DFT results

potassium iododichloride (KICl2) in C2/c, no. 15, (001) facet, 8.7 Å thick by SG4 => VBM depth below vacuum 6.27 eV
Pb5SnS4Se2 in P-3m1, (10-10) surface, 3.6 Å film by r2SCAN => VBM depth below vacuum 4.30 eV